Computed values

[r2SCAN+rVV10] one S atom on free-standing pristine monolayer 1H-MoS2, at the transition state for passing through (remark: bonds of the sheet break open; the guest pulls one of the sheet's atoms from its place; changing places with one of the sheet's atoms may be far easier): distance from the centre plane of the sheet = 0.00 Å, Bader charge on S = -0.46 e, S magnetic moment integrated in the PAW sphere = 0.00 Bohr magnetons, shortest distance from the guest S to the sheet's S = 2.22 Å, distance from the guest S to the nearest Mo atom in the sheet = 2.23 Å, largest shift in position of a sheet atom = 0.75 Å